Computed values

Formula & Symmetry & Case & Method & Remark & Volume per atom [Å^3/atom] \\
\hline
AsTeS & C2/m & - & PET-OMAD-S (machine-learned potential) & doubtful: it relaxed to a cell whose proportions differ from the given one's by over 8% & 24.9 \\
CS2 & R-3c & - & r²SCAN+D3(BJ) & - & 26.2 \\
monoclinic O$_3$Sn$_2$ & C2/m & - & MACE-MPA-0+D3(BJ) (machine-learned potential) & - & 15.0 \\
trigonal LaY & P$\bar{3}$m1 & - & DFT (PBEsol) & - & 32.8 \\
rhombohedral Pb$_2$SeTe & R$\bar{3}$m & -3% biaxial strain in the (0001) plane & HISS+SOC & - & 30.5 \\
cubic BaHf$_2$KO$_6$ & Fm$\bar{3}$m & - & GAM & - & 14.8 \\
triclinic As$_7$Mg$_4$Sb & P1 & - & WC & - & 28.0 \\
monoclinic MoS$_4$VW & Cm & - & HSE06 hybrid DFT & not the ground state & 16.6 \\